Computed values

SevenNet-0 (machine-learned potential) run on orthorhombic Pt4PdYb (Cmmm, #65) finished: G_Hill = 51.04 GPa, E_Hill = 137.8 GPa, highest Γ-point phonon frequency of the simulation cell = 240.1 cm⁻¹, Poisson's ratio ν_H in the Hill approximation = 0.350, speed of sound (longitudinal, polycrystalline) = 3.714 km/s, speed of sound (shear waves, polycrystal) = 1.784 km/s
PET-OMat-S (machine-learned potential) run on orthorhombic Cu6Pd5Pt (Cmmm, #65) finished: G_Hill = 42.71 GPa, E_Hill = 117.4 GPa, Poisson's ratio ν_H in the Hill approximation = 0.374, speed of sound (longitudinal, polycrystalline) = 4.343 km/s, speed of sound (shear waves, polycrystal) = 1.949 km/s, elastic Debye temperature θ_D = 273.9 K
DFT-PBEsol run on rhombohedral Ag3Rb2CsAs2 (R-3m, #166) finished: G_Hill = 11.37 GPa, E_Hill = 29.42 GPa, elastic stiffness constant C11 = 38.51 GPa, elastic stiffness constant C12 = 12.65 GPa, elastic stiffness constant C13 = 17.44 GPa, elastic stiffness constant C33 = 43.20 GPa
PET-OMat-S (machine-learned potential) run on monoclinic AgCdAu6Mn (Cm, #8) finished: G_Hill = 25.58 GPa, E_Hill = 71.37 GPa, highest Γ-point phonon frequency of the simulation cell = 148.3 cm⁻¹, mixing enthalpy with respect to C2/m MnAu6Ag2 and C2/m MnAu6Cd2 = -8.158 meV per atom, Poisson's ratio ν_H in the Hill approximation = 0.395, speed of sound (longitudinal, polycrystalline) = 3.126 km/s
DFT-HSE06 run on half-Heusler NiZrGe finished: G_Hill = 90.83 GPa, E_Hill = 227.2 GPa, elastic stiffness constant C11 = 270.8 GPa, elastic stiffness constant C12 = 92.69 GPa, elastic stiffness constant C44 = 92.04 GPa, Poisson's ratio ν_H in the Hill approximation = 0.251
SevenNet-0 (machine-learned potential) run on V2Pd5Au (I4/mmm) (remark: not the ground state) finished: G_Hill = 55.93 GPa, E_Hill = 150.6 GPa, highest Γ-point phonon frequency of the simulation cell = 217.1 cm⁻¹, mixing enthalpy with respect to Pm-3m VPd3 and Pm-3m VAu3 = -9.990 meV per atom, Poisson's ratio ν_H in the Hill approximation = 0.346, speed of sound (longitudinal, polycrystalline) = 4.590 km/s
PET-OMat-S (machine-learned potential) run on Zr4RuPt3Ge4 (Pm) finished: G_Hill = 73.18 GPa, E_Hill = 191.3 GPa, highest Γ-point phonon frequency of the simulation cell = 258.4 cm⁻¹, mixing enthalpy with respect to Pnma ZrRuGe and Pnma ZrPtGe = -0.457 meV per atom, Poisson's ratio ν_H in the Hill approximation = 0.307, speed of sound (longitudinal, polycrystalline) = 4.942 km/s
MACE-MPA-0 (machine-learned potential) run on monoclinic Zn2NiScY2 (P2/m, #10) finished: G_Hill = 36.03 GPa, E_Hill = 91.97 GPa, mixing enthalpy with respect to Cmmm Sc3NiZn2 and Cmmm Y3NiZn2 = 25.68 meV per atom, Poisson's ratio ν_H in the Hill approximation = 0.276, speed of sound (longitudinal, polycrystalline) = 4.564 km/s, speed of sound (shear waves, polycrystal) = 2.537 km/s
MACE-MPA-0 (machine-learned potential) run on hexagonal WV2 (P63/mmc, #194) finished: G_Hill = 79.19 GPa, E_Hill = 211.1 GPa, elastic stiffness constant C11 = 327.1 GPa, elastic stiffness constant C12 = 155.3 GPa, elastic stiffness constant C13 = 153.0 GPa, elastic stiffness constant C33 = 320.9 GPa
PET-OMAD-S (machine-learned potential) run on orthorhombic Rh5LuLaB4 (Fmm2, #42) finished: G_Hill = 71.42 GPa, E_Hill = 189.5 GPa, highest Γ-point phonon frequency of the simulation cell = 730.6 cm⁻¹, mixing enthalpy with respect to Fmmm La2Rh5B4 and Fmmm Lu2Rh5B4 = 9.288 meV per atom, Poisson's ratio ν_H in the Hill approximation = 0.327, speed of sound (longitudinal, polycrystalline) = 5.332 km/s
PET-MAD-S 1.6 (machine-learned potential) run on orthorhombic Ga4Ag3PdSrBa (I212121, #24) finished: G_Hill = 20.79 GPa, E_Hill = 55.92 GPa, highest Γ-point phonon frequency of the simulation cell = 191.8 cm⁻¹, mixing enthalpy with respect to P-4m2 Ba2PdAg3Ga4 and P-4m2 Sr2PdAg3Ga4 = 1.64 meV per atom, Poisson's ratio ν_H in the Hill approximation = 0.345, speed of sound (longitudinal, polycrystalline) = 3.542 km/s
SevenNet-0 (machine-learned potential) run on orthorhombic InNiCoSb (Pmma, #51) finished: G_Hill = 32.44 GPa, E_Hill = 89.06 GPa, Poisson's ratio ν_H in the Hill approximation = 0.373, speed of sound (longitudinal, polycrystalline) = 4.342 km/s, speed of sound (shear waves, polycrystal) = 1.955 km/s, elastic Debye temperature θ_D = 253.7 K
PET-OMat-S (machine-learned potential) run on trigonal Zn6IrCa2 (P-3m1, #164) finished: G_Hill = 22.87 GPa, E_Hill = 61.33 GPa, elastic stiffness constant C11 = 97.29 GPa, elastic stiffness constant C12 = 35.81 GPa, elastic stiffness constant C13 = 55.83 GPa, elastic stiffness constant C33 = 90.30 GPa
DFT-PBEsol run on tetragonal Ga2HgPo4 (I-42m, #121) finished: G_Hill = 12.73 GPa, E_Hill = 33.80 GPa, elastic stiffness constant C11 = 47.82 GPa, elastic stiffness constant C12 = 35.57 GPa, elastic stiffness constant C13 = 23.75 GPa, elastic stiffness constant C33 = 39.35 GPa
PET-OMAD-S (machine-learned potential) run on triclinic CuAuCs2SeS (P1, #1) finished: G_Hill = 6.13 GPa, E_Hill = 16.25 GPa, Poisson's ratio ν_H in the Hill approximation = 0.325, speed of sound (longitudinal, polycrystalline) = 2.178 km/s, speed of sound (shear waves, polycrystal) = 1.108 km/s, elastic Debye temperature θ_D = 112.7 K
PET-OMat-S (machine-learned potential) run on tetragonal InCoTiHf (P4mm, #99) finished: G_Hill = 23.98 GPa, E_Hill = 67.24 GPa, elastic stiffness constant C11 = 160.8 GPa, elastic stiffness constant C12 = 79.43 GPa, elastic stiffness constant C13 = 106.4 GPa, elastic stiffness constant C33 = 125.4 GPa
SevenNet-l3i5 (machine-learned potential) run on tetragonal Ga2Sc4O (I4/mmm, #139) finished: G_Hill = 25.97 GPa, E_Hill = 70.87 GPa, elastic stiffness constant C11 = 167.1 GPa, elastic stiffness constant C12 = 77.04 GPa, elastic stiffness constant C13 = 59.38 GPa, elastic stiffness constant C33 = 97.04 GPa
DFT-PBEsol run on orthorhombic ZnGeSbAs (I212121, #24) finished: G_Hill = 31.44 GPa, E_Hill = 80.04 GPa, highest Γ-point phonon frequency of the simulation cell = 243.4 cm⁻¹, mixing enthalpy with respect to I-42d ZnGeAs2 and I-42d ZnGeSb2 = 26.97 meV per atom, Poisson's ratio ν_H in the Hill approximation = 0.273, speed of sound (longitudinal, polycrystalline) = 4.276 km/s
EAM (force field) run on tetragonal Pd2PtNi7Co2 (I4mm, #107) finished: G_Hill = 60.98 GPa, E_Hill = 163.4 GPa, highest Γ-point phonon frequency of the simulation cell = 293.4 cm⁻¹, Poisson's ratio ν_H in the Hill approximation = 0.340, speed of sound (longitudinal, polycrystalline) = 4.798 km/s, speed of sound (shear waves, polycrystal) = 2.365 km/s
DFT-r2SCAN run on rhombohedral Ag3Rb2CsP2 (R-3m, #166) finished: G_Hill = 11.46 GPa, E_Hill = 29.87 GPa, elastic stiffness constant C11 = 39.41 GPa, elastic stiffness constant C12 = 13.27 GPa, elastic stiffness constant C13 = 19.56 GPa, elastic stiffness constant C33 = 46.37 GPa
MACE-MPA-0 (machine-learned potential) run on tetragonal SnGaPt4 (P4/mmm, #123) finished: G_Hill = 35.69 GPa, E_Hill = 99.20 GPa, elastic stiffness constant C11 = 187.3 GPa, elastic stiffness constant C12 = 165.7 GPa, elastic stiffness constant C13 = 121.1 GPa, elastic stiffness constant C33 = 174.4 GPa
PET-OMAD-S (machine-learned potential) run on hexagonal AlInV4C2 (P-6m2, #187) finished: G_Hill = 105.7 GPa, E_Hill = 260.2 GPa, elastic stiffness constant C11 = 288.5 GPa, elastic stiffness constant C12 = 94.85 GPa, elastic stiffness constant C13 = 96.26 GPa, elastic stiffness constant C33 = 299.4 GPa
PET-MAD-S 1.6 (machine-learned potential) run on AgSnSiAs3 (P1) finished: G_Hill = 23.89 GPa, E_Hill = 63.11 GPa, highest Γ-point phonon frequency of the simulation cell = 404.4 cm⁻¹, mixing enthalpy with respect to Cc AgSn2As3 and Cc AgSi2As3 = 1.712 meV per atom, Poisson's ratio ν_H in the Hill approximation = 0.321, speed of sound (longitudinal, polycrystalline) = 4.132 km/s
DFT-HSE06 run on cubic Sr4NaB3N6 (Im-3m, #229) finished: G_Hill = 43.48 GPa, E_Hill = 109.8 GPa, elastic stiffness constant C11 = 156.6 GPa, elastic stiffness constant C12 = 37.48 GPa, elastic stiffness constant C44 = 35.15 GPa, Poisson's ratio ν_H in the Hill approximation = 0.263